Calculated properties

When neutral V_Bi in tetragonal bismuth(III) oxybromide (24-atom cell) is calculated with DFT (LDA) (remark: doubtful), the total spin moment ms of the cell is 0.002 Bohr magnetons and the highest spin magnetic moment among all atomic sites is 0.000 Bohr magnetons.

When neutral V_Sn in SnSiGe2 (R3m) (28-atom cell) is calculated with DFT-PBE, the electronic density of states near the Fermi level (within about 0.4 eV) is 0.253 states/eV per atom.

We ran SevenNet-l3i5 (machine-learned potential) on the (11-20) surface of WSiC2 (P63mc) (4.6 Å film) and found that its surface energy is 2.7 J m-2.

When the (101) surface of PtO (P42/mmc) (10.7 Å film) is calculated with DFT (LDA) (remark: doubtful: it includes the strain energy of another functional's geometry), the surface energy is 1.2 J m-2.